hydroxylated wurtzite ZnO(0001), with 5.6 bridging OH per nm², ordered monolayer of the aminosilane C10H17NSi (O-H* + R-SiMe2(NMe2) → O-SiMe2R* + HNMe2, R = phenyl), surface density 2.22 molecules per nm², 2 in each cell by optB88-vdW on rev-vdW-DF2 geometries (remark: this kind of calculation missed its lab check; the polar slab has an unscreened field; such changes were mostly too negative) → change in work function on coating (the step in the vacuum level, with no band bending) 0.68 eV
adsorbate-free Pt(111) surface, ordered monolayer of the alcohol C10H5F17O (R-OH → RO* + ½ H2, R = 1H,1H,2H,2H-perfluorodecyl), surface density 3 molecules per nm², 1 in each cell by rev-vdW-DF2 (remark: this kind of calculation missed its lab check; such changes were mostly too negative) → change in work function on coating -0.34 eV
adsorbate-free monoclinic ZrO2(001) surface, ordered monolayer of the phosphonic acid C18H39O3P (R-PO(OH)2 → RPO3H* + H*, R = octadecyl, H* on a surface anion), surface density 3.73 molecules per nm², 1 in each cell by BEEF-vdW on rev-vdW-DF2 geometries (remark: this kind of calculation missed its lab check; such changes were mostly too negative; the surface may rebuild to a lower form; includes a rearrangement of the surface) → change in work function on coating (the step in the vacuum level, with no band bending) -1.21 eV
bare Ni(111), ordered monolayer of the thiol C10H5F17S (R-SH → RS* + ½ H2, R = 1H,1H,2H,2H-perfluorodecyl), 2.4 molecules per nm², 1 per cell by r²SCAN+rVV10 on rev-vdW-DF2 geometries (remark: this kind of calculation missed its lab check; such changes were mostly too negative) → change in work function on coating -0.25 eV
adsorbate-free Ir(111) surface, ordered monolayer of the carboxylic acid C7H6O2 (R-COOH → RCOO* + ½ H2, R = phenyl), surface density 5.24 molecules per nm², 2 in each cell by r²SCAN+rVV10 on rev-vdW-DF2 geometries (remark: this kind of calculation missed its lab check; such changes were mostly too negative) → change in work function on coating -2.49 eV
adsorbate-free Al(111) surface, ordered monolayer of the phosphonic acid C6H7O3P (R-PO(OH)2 → RPO3* + H2, R = phenyl), surface density 3.63 molecules per nm², 1 in each cell by rev-vdW-DF2 (remark: this kind of calculation missed its lab check; such changes were mostly too negative; a thicker slab binds a little more weakly) → change in work function on coating -1.24 eV